Simulation summary

HfO2 (P42/nmc), interstitial F by DFT (r2SCAN) => Bader charge on F for defect charge state q = +3 -0.77 e, Bader charge on F for defect charge state q = +1 -0.78 e, Bader charge on F for defect charge state q = -1 -0.82 e
2H-MoSe₂ (P6₃/mmc), F at the Se position (F_Se) by r2SCAN+rVV10 => Bader charge on F for defect charge state q = +1 -0.72 e, Bader charge on F for defect charge state q = 0 -0.73 e, Bader charge on F for defect charge state q = -1 -0.74 e